Calculated properties

We ran transition-state theory on rev-vdW-DF2//r2SCAN+rVV10 on the etch step (*Si)GeH2Cl + HCl(g) → *SiH + GeH2Cl2(g) (HCl breaking the last Ge-Si back bond) on H-terminated Si(111) (one H per surface Si atom) (A_cell = 1.15 nm²) (remark: r2SCAN+rVV10 missed its lab check on barriers) and found that its log10 of the reaction rate per free site in s⁻¹ from the gas phase at 1 Torr and 25 °C is -22.3, its log10 of the reaction rate per free site in s⁻¹ from the gas phase at 1 Torr and 250 °C is -11.6, its log10 of the reaction rate per free site in s⁻¹ from the gas phase at 1 Torr and 600 °C is -5.8, its decadic logarithm of the barrier-crossing rate constant in s⁻¹ from the adsorbed state at 25 °C is -16.9, its decadic logarithm of the barrier-crossing rate constant in s⁻¹ from the adsorbed state at 250 °C is -4.6 and its decadic logarithm of the barrier-crossing rate constant in s⁻¹ from the adsorbed state at 600 °C is 1.9.